diamond-cubic Ge, substitutional S impurity (SGe), experimental lattice constant, charge state +1, T<sub>d</sub> symmetry by RPBE (remark: the cell may be too small) => average S–Ge bond length (4 bonds of the defect S, 64-site supercell, single k-point) 2.508 Å